Calculated properties

When Hf_Al–Zr_Al in 2H-AlN (charge -1, spin 1/2, about Cs symmetry, nucleus: Al with 4 N at 1.85 to 1.90 Å, 4.12 Å from the atom with the most spin, mean of 2 alike) is calculated with HSE06 (remark: the isotropic part lacks core polarization), the smallest-magnitude principal component of A(²⁷Al) is -0.94 MHz, the principal ²⁷Al hyperfine coupling of second-largest magnitude is -5.73 MHz and the ²⁷Al principal hyperfine constant A_ii (largest in magnitude) is -5.93 MHz.
We ran HSE06 on Mn_Al in sapphire (Al2O3) (charge -1, spin 5/2, about C3 symmetry, nucleus: Al with 6 O at 1.81 to 1.98 Å, 3.63 Å from the atom with the most spin, mean of 3 alike) (remark: the isotropic part lacks core polarization) and found that its smallest-magnitude principal component of A(²⁷Al) is 0.61 MHz, its principal ²⁷Al hyperfine coupling of second-largest magnitude is 0.76 MHz and its ²⁷Al principal hyperfine constant A_ii (largest in magnitude) is 1.99 MHz.